Simulation summary

## a-Si₀.₅₇Al₀.₄₃O₀.₈₉₂N₀.₅₉₅
r²SCAN results
remark: a learned potential made the glass
static dielectric constant: 7.242

## amorphous Ge26P14Si7Te53
r²SCAN+rVV10 results
remark: a learned potential made the glass
harmonic heat capacity at 500 K: 0.263 J/(g K)
harmonic heat capacity at 600 K: 0.264 J/(g K)

## amorphous As24Se39Te37
r²SCAN+rVV10 results
remark: a learned potential made the glass
static dielectric constant: 23.3

## a-(TiO₂)₀.₆₇(WO₃)₀.₂₄(SiO₂)₀.₀₉
r²SCAN+rVV10 results
remark: a learned potential made the glass
mean Z*_O: -2.38 e
mean Z*_Si: 4.12 e
mean Z*_Ti: 5.20 e
mean Z*_W: 6.13 e